Simulation summary

* AsNbSi (P4/nmm), Ge dopant on a Si site, 1 in every 8 substituted: DFT (r2SCAN) density of states N(E) averaged over approximately E_F ± 0.4 eV 0.226 states/eV per atom
* AgAu (P63/mmc): PET-OMat-S (machine-learned potential) ΔE_f -0.05 eV atom⁻¹ [measured: Ag0.5Au0.5 (alloy, Fm-3m): formation enthalpy = -0.95 kcal/mol (solid solution)]